Calculated properties

Q: What does DFT (PBEsol) give for Ag2MgPt5 (I4/mmm)?
A: The lowest optical-branch frequency at the BZ center (negative for an imaginary mode) is 74.10 cm^-1.

Q: What does PET-MAD-S 1.6 (machine-learned potential) give for FrNbF6 (R-3)?
A: The lowest optical-branch frequency at the BZ center (negative for an imaginary mode) is 44.88 cm^-1.

Q: What does MACE-MPA-0 (machine-learned potential) give for Ga3AlP3Sb (R3m)?
A: The lowest optical-branch frequency at the BZ center (negative for an imaginary mode) is 47.61 cm^-1.

Task: estimate the PET-OMat-S (machine-learned potential) result for CoGe4NiRu2 (Cm).
Answer: lowest optical-branch frequency at the BZ center (negative for an imaginary mode) 88.46 cm^-1

Q: What does DFT (PBEsol) give for V3N2 (R-3c)?
A: The lowest optical-branch frequency at the BZ center (negative for an imaginary mode) is 217.4 cm^-1.

Q: What does PET-MAD-S 1.6 (machine-learned potential) give for PtRh2V3 (P4/mmm)?
A: The lowest optical-branch frequency at the BZ center (negative for an imaginary mode) is 75.41 cm^-1.

Task: estimate the PET-OMAD-S (machine-learned potential) result for AgAlLaY (F-43m).
Answer: lowest optical-branch frequency at the BZ center (negative for an imaginary mode) 73.61 cm^-1

Task: estimate the DFT (PBEsol) result for Pd5Zn2Al (I4/mmm).
Answer: lowest optical-branch frequency at the BZ center (negative for an imaginary mode) 108.2 cm^-1